Simulation summary

crystal, space group, case, theory, remark, result
AgMnInTe3, "Cm, no. 8", all spins aligned parallel, PBEsol+U, doubtful: so small a gap may close between the k-points, computed band gap Eg 0.09 eV
Ag2CdGeSSe3, "Amm2, no. 38", -, PET-OMAD-S (machine-learned potential), -, bulk modulus B0 56 GPa
Ba3CaGe2O8, P-3m1, -, DFT (PBEsol), without LO-TO splitting, highest Γ-point phonon frequency 831 cm-1
VW2Se4Te2, P3m1, -, DFT-LDA, -, DOS within ~0.2 eV of EF 0.354 states/eV per atom; spin polarization P close to the Fermi level -6.60 %; largest on-site spin moment 0.634 μ_B